DFT results

compound & system & method & remark & transition level ε(+/−) measured down from the CBM [eV] & transition level ε(+/−) measured from the VBM [eV] \\
\hline
N_O defect in amorphous InGaZnO$_4$ & oxygen position formerly bound to one gallium (1.91 Å) and three indium atoms (2.14, 2.26, 2.33 Å) & HISS & a learned potential made the glass; not checked against measurements, and a related check on crystals missed; one site in one model & 1.58 & 1.85 \\